Crystal	Space group	System	Method	Work function [eV]
Fe₂GdB₂(101) surface	I4/mmm, No. 139	6.7 Å thick film	DFT-PBEsol	4.6
NbTiCN(001) surface	C2/m, No. 12	15.5 Å thick film	DFT-PBEsol	3.2
CoNb₄As(101) surface	P4/mcc, No. 124	7.8 Å thick film	DFT-r2SCAN	4.1
MgBa₈(101) surface	I4/mmm, No. 139	9.0 Å thick film	DFT-HSE06	2.3
MoTa(110) surface	Pmmm, No. 47	11.7 Å thick film	DFT (LDA)	3.9
Ga₉Ag₂Mg₃(010) surface	C2/m, No. 12	9.6 Å thick film	WC	4.3
La₄CaN₄(101) surface	I4/m, No. 87	8.9 Å thick film	DFT-PBEsol	2.4
Ir₅Mo(010) surface	C2/m, No. 12	3.8 Å thick film	DFT-r2SCAN	5.4